DFT-PBE gives NbMoN₂(11-20) (P-6m2, #187) (7.3 Å film) (remark: doubtful: it includes the strain energy of another functional's geometry) a surface energy per unit area of 1.78 J/m^2.
PBE+D3(BJ) predicts that MgSn₂O₅(001) (Cmcm, #63) (5.1 Å film) (remark: doubtful: it includes the strain energy of another functional's geometry) has a surface energy per unit area of 1.97 J/m^2.
DFT-PBE predicts that the (100) surface of In2Ga2AlAs5 (Imm2) (8.2 Å film) (remark: doubtful: it includes the strain energy of another functional's geometry) has a surface energy per unit area of 0.52 J/m^2.
DFT-PBEsol predicts that the (010) surface of B4N3P (Cm) (5.4 Å film) has a surface energy per unit area of -0.49 J/m^2.
DFT-PBEsol gives ordered Mg₀.₅Zn₀.₅Te(11-20) (P3m1, #156) (8.8 Å film) a surface energy per unit area of 0.29 J/m^2.
MACE-MPA-0+D3(BJ) (machine-learned potential) predicts that a (100) slab of rutile (titanium(IV) oxide) (6.9 Å film) has a surface energy per unit area of 1.09 J/m^2. Measurements on TiO2 (rutile, P42/mnm) find a mean surface energy of 2.2 J/m² (anhydrous surface).
DFT (LDA) gives Hg₂PBr(11-20) (R3m, #160) (4.3 Å film) a surface energy per unit area of 0.30 J/m^2.
rev-vdW-DF2 gives Ir₂ZnSi₂(0001) (P-3m1, #164) (5.5 Å film) (remark: doubtful: it includes the strain energy of another functional's geometry) a surface energy per unit area of 1.42 J/m^2.
MACE-MPA-0 (machine-learned potential) predicts that thortveitite-type magnesium diarsenate(110) (C2/m, #12) (5.2 Å film) has a surface energy per unit area of 0.56 J/m^2.
PET-OMat-S (machine-learned potential) gives the (110) surface of PtPdSi (F-43m) (6.1 Å film) a surface energy per unit area of 1.20 J/m^2.
PET-MAD-S 1.6 (machine-learned potential) gives the (010) surface of AgCuSnSe3 (Cm) (6.2 Å film) a surface energy per unit area of 0.37 J/m^2.
PET-OMAD-S (machine-learned potential) gives the (11-20) surface of Sn2STe (R-3m) (4.3 Å film) a surface energy per unit area of 0.22 J/m^2.
revPBE predicts that the (110) surface of NiCuSi (F-43m) (3.8 Å film) has a surface energy per unit area of 1.32 J/m^2.
DFT-PBEsol predicts that wolframite-type scandium orthotantalate(001) (5.2 Å film) (remark: doubtful: it includes the strain energy of another functional's geometry) has a surface energy per unit area of 1.38 J/m^2.
DFT-PBE predicts that the (001) surface of Ru2GeSi (P21) (14.5 Å film) has a surface energy per unit area of 2.09 J/m^2.
PET-OMat-S (machine-learned potential) gives the (010) surface of Ta2O5 (Cmmm) (13.1 Å film) a surface energy per unit area of 0.63 J/m^2.
vdW-DF predicts that palladium monosilicide(001) (Pmmn, #59) (15.0 Å film) (remark: doubtful: it includes the strain energy of another functional's geometry) has a surface energy per unit area of 0.86 J/m^2.
DFT-PBEsol gives ordered Sc₀.₅Al₀.₅N(010) (Pmmn, #59) (8.7 Å film) a surface energy per unit area of 1.17 J/m^2.
DFT-r2SCAN gives the (001) surface of Cd2P3I (C2/c) (14.7 Å film) a surface energy per unit area of 0.77 J/m^2.
DFT-PBE predicts that rutile tin(IV) oxide(100) (P4₂/mnm, #136) (12.0 Å film) has a surface energy per unit area of 1.08 J/m^2.
PBE+D3(BJ) predicts that NiAs-type SnCu(10-10) (P6₃/mmc, #194) (14.2 Å film) has a surface energy per unit area of 1.17 J/m^2.
CHGNet 0.3.0 (machine-learned potential) gives Cd₂Hg₂S₃Se(11-20) (P3m1, #156) (8.5 Å film) a surface energy per unit area of 0.12 J/m^2.
DFT (LDA) predicts that GaAlO₃(0001) (R-3, #148) (13.3 Å film) (remark: doubtful: it includes the strain energy of another functional's geometry) has a surface energy per unit area of 1.31 J/m^2.
revPBE+D3 gives cadmium(II) telluride(110) (6.9 Å film) (remark: doubtful: it includes the strain energy of another functional's geometry) a surface energy per unit area of 0.44 J/m^2.